DFT results

1. amorphous oxide of Ga and Zn in the atomic ratio 1:2, Zn atom (neighbours O at 1.88, 1.95, 2.01 and 2.01 Å; nearest metal Zn at 2.89 Å; 2.44 Å from the defect) at interstitial H (charge +1; as a hydroxyl; nearest metals Zn at 2.4 Å, Zn at 2.4 Å, Zn at 2.4 Å, Ga at 2.6 Å and Zn at 2.8 Å): r2SCAN ΔSCF (remark: not checked against measurements; a learned potential made the glass; includes a lasting rearrangement of the glass; without the cell's charged background, about 0.2 eV higher per unit of positive charge) core-level Zn 2p binding-energy shift (relative to its element's mean in the defect-free film) -0.37 eV
2. amorphous HfO2 on an amorphous In3GaZn2O8 substrate, Zn atom (bonded to 2 O at 1.96 to 2.06 Å and 1 Hf at 3.06 Å; 1.5 Å from the defect's centre; 1.0 Å into the amorphous In3GaZn2O8 from the interface) at an O vacancy (charge 0; 0.1 Å into the amorphous HfO2 from the interface) in a stack: HSE06 ΔSCF (remark: atoms' shifts narrowly missed their lab check; one small model of the interface) core-level Zn 2p binding-energy shift (relative to the same atom without the defect) -0.36 eV
3. amorphous oxide of In and Zn in the atomic ratio 1:3, Zn atom (neighbours O at 1.95, 1.99 and 2.07 Å; H at 1.62 Å; nearest metal Zn at 2.74 Å; 1.62 Å from the defect) at an O vacancy with one H 3.2 Å away (charge -1; as H on metal; the missing O was bonded to 4 Zn; the metals nearest to the vacant site are Zn at 1.5 Å, Zn at 1.6 Å, Zn at 2.0 Å, Zn at 2.7 Å and Zn at 3.2 Å): LAK ΔSCF on r2SCAN geometries (remark: not checked against measurements; a learned potential made the glass; it may ionize in a larger cell; metals trap two of the electrons, and in HSE06 such forms are almost never as stable as charge +1; without the cell's charged background, about 0.2 eV higher per unit of positive charge) core-level Zn 2p binding-energy shift (relative to its element's mean in the defect-free film) 0.18 eV
4. amorphous oxide of Ga and Zn in the atomic ratio 1:1, Zn atom (neighbours O at 1.93, 1.95, 1.95 and 2.06 Å; nearest metal Ga at 2.88 Å; 2.94 Å from the defect) at interstitial H (charge +1; as a hydroxyl; nearest metals Ga at 2.4 Å, Zn at 2.6 Å, Zn at 2.9 Å, Ga at 3.2 Å and Zn at 3.2 Å): LAK ΔSCF on r2SCAN geometries (remark: not checked against measurements; a learned potential made the glass; includes a lasting rearrangement of the glass; without the cell's charged background, about 0.2 eV higher per unit of positive charge) core-level Zn 2p binding-energy shift (relative to its element's mean in the defect-free film) 0.18 eV
5. alpha-Al2O3 [R-3c], Hf on Al's site next to Zn on Al's site, charge 0, atom: Zn with 6 O at 1.90 to 2.31 Å, part of the defect: PBEsol ΔSCF on r2SCAN geometries (remark: such values missed their lab check, which had only other elements) core-level Zn 2p binding-energy shift (relative to Zn on Al's site at charge -1) 0.71 eV
6. amorphous In-Zn oxide (In:Zn = 1:2), Zn atom (neighbours O at 1.94, 2.04 and 2.05 Å; H at 1.61 Å; nearest metal Zn at 3.05 Å; 1.61 Å from the defect) at two interstitial H from a split H2 (charge 0; as one H on metal and a hydroxyl; the metals nearest to either H are Zn at 1.6 Å, Zn at 2.4 Å, Zn at 2.4 Å, Zn at 2.5 Å and In at 2.6 Å): r2SCAN ΔSCF (remark: not checked against measurements; a learned potential made the glass) core-level Zn 2p binding-energy shift (relative to its element's mean in the defect-free film) -0.18 eV
7. amorphous oxide of In and Zn in the atomic ratio 1:1, metal atom (of those within 4 Å) whose 1s level changes most at interstitial H (charge +1): HSE06 ΔSCF on r2SCAN geometries (remark: not checked against measurements; a learned potential made the glass; without the cell's charged background, about 0.2 eV higher per unit of positive charge; some sites aren't minima in HSE06; some sites include a lasting rearrangement of the glass) core-level Zn 2p binding-energy shift (relative to its element's mean in the defect-free film, mean over 14 sites where that is Zn) 0.33 eV, core-level Zn 2p binding-energy shift (relative to its element's mean in the defect-free film, lowest of 14 sites where that is Zn) -0.22 eV, core-level Zn 2p binding-energy shift (relative to its element's mean in the defect-free film, highest of 14 sites where that is Zn) 0.90 eV
8. amorphous Al2O3 on amorphous InGaZnO4, Zn atom (bonded to 3 O at 1.84 to 1.99 Å; 4.0 Å from the defect's centre; 0.4 Å into the amorphous InGaZnO4 from the interface) at N on O's site with added H (charge +5; spin moment 1 μB; 3.7 Å into the amorphous InGaZnO4 from the interface) in a stack: r2SCAN ΔSCF on HSE06 geometries (remark: atoms' shifts narrowly missed their lab check; one small model of the interface; the mean of any spin-split line; includes a wider rearrangement of the stack; an unsure alignment; atoms move off their sites) core-level Zn 2p binding-energy shift (relative to the same atom without the defect) 2.06 eV
9. amorphous In-Ga-Zn oxide (In:Ga:Zn = 2:1:3), Zn atom (with a share of the trapped electrons; neighbours O at 1.95, 2.04 and 2.11 Å; nearest metal In at 2.71 Å; 4.38 Å from the defect) at an O vacancy holding one H (charge -1; as H on metal; the missing O was bonded to 2 In and 1 Ga; nearest metals Ga at 2.0 Å, In at 2.4 Å, In at 2.4 Å, Zn at 3.1 Å and Ga at 3.1 Å): r2SCAN ΔSCF (remark: not checked against measurements; a learned potential made the glass; it may ionize in a larger cell; metals trap two of the electrons, and in HSE06 such forms are almost never as stable as charge +1; includes a lasting rearrangement of the glass; without the cell's charged background, about 0.2 eV higher per unit of positive charge) core-level Zn 2p binding-energy shift (relative to its element's mean in the defect-free film) -0.01 eV
10. amorphous Al2O3 on an amorphous InGaZn4O7 substrate, Zn atom (bonded to 4 O at 1.98 to 2.22 Å; 2.5 Å from the defect's centre; 1.2 Å into the amorphous Al2O3 from the interface) at N on O's site with added H (charge +5; spin moment 1 μB; 1.1 Å into the amorphous InGaZn4O7 from the interface) in a stack: r2SCAN ΔSCF on HSE06 geometries (remark: atoms' shifts narrowly missed their lab check; one small model of the interface; the mean of any spin-split line; includes a wider rearrangement of the stack; atoms move off their sites; includes this model's interface dipole) core-level Zn 2p binding-energy shift (relative to the mean line inside the amorphous InGaZn4O7 without the defect) 2.07 eV
11. amorphous mixed oxide of indium, gallium and zinc in the atomic proportions 1:1:2, Zn atom (neighbours O at 1.86, 1.98 and 2.02 Å; H at 1.63 Å; nearest metal Ga at 2.90 Å; 1.63 Å from the defect) at interstitial H (charge -1; as H on metal; nearest metals Zn at 1.6 Å, In at 1.9 Å, Ga at 2.5 Å, Ga at 3.0 Å and Ga at 3.4 Å): LAK ΔSCF on r2SCAN geometries (remark: not checked against measurements; a learned potential made the glass; usually not the lowest form at this charge; includes a lasting rearrangement of the glass; without the cell's charged background, about 0.2 eV higher per unit of positive charge) core-level Zn 2p binding-energy shift (relative to its element's mean in the defect-free film) -0.23 eV
12. amorphous mixed oxide of indium, gallium and zinc in the atomic proportions 5:1:6, Zn atom (neighbours O at 1.99, 1.99, 2.12 and 2.41 Å; H at 1.69 Å; nearest metal In at 2.97 Å; 1.69 Å from the defect) at interstitial H (charge -1; as H on metal; nearest metals Zn at 1.7 Å, Zn at 1.9 Å, In at 2.3 Å, Zn at 2.5 Å and Zn at 3.1 Å): HSE06 ΔSCF on r2SCAN geometries (remark: not checked against measurements; a learned potential made the glass; usually not the lowest form at this charge; includes a lasting rearrangement of the glass; without the cell's charged background, about 0.2 eV higher per unit of positive charge) core-level Zn 2p binding-energy shift (relative to its element's mean in the defect-free film) 0.09 eV
13. amorphous mixed oxide of indium, gallium and zinc in the atomic proportions 1:1:4, Zn atom (with a share of the trapped electrons; neighbours O at 2.03, 2.03 and 2.04 Å; nearest metal Zn at 2.67 Å; 1.66 Å from the defect) at an O vacancy with one H 3.4 Å away (charge -1; as H on metal; the missing O was bonded to 1 Ga and 2 Zn; the metals nearest to the vacant site are Zn at 1.6 Å, Zn at 1.7 Å, Zn at 2.1 Å, Zn at 2.2 Å and Zn at 3.3 Å): HSE06 ΔSCF on r2SCAN geometries (remark: not checked against measurements; a learned potential made the glass; it may ionize in a larger cell; metals trap two of the electrons, and in HSE06 such forms are almost never as stable as charge +1; includes a lasting rearrangement of the glass; without the cell's charged background, about 0.2 eV higher per unit of positive charge) core-level Zn 2p binding-energy shift (relative to its element's mean in the defect-free film) -0.09 eV
14. amorphous In-Zn oxide (In:Zn = 2:1), Zn atom (neighbours O at 1.84, 1.88 and 1.92 Å; nearest metal Zn at 2.71 Å; 2.68 Å from the defect) at an O vacancy (charge +2; the missing O was bonded to 1 In and 3 Zn; nearest metals Zn at 1.8 Å, Zn at 2.0 Å, In at 2.7 Å, Zn at 2.7 Å and In at 3.3 Å): LAK ΔSCF on r2SCAN geometries (remark: not checked against measurements; a learned potential made the glass; without the cell's charged background, about 0.2 eV higher per unit of positive charge) core-level Zn 2p binding-energy shift (relative to its element's mean in the defect-free film) 0.42 eV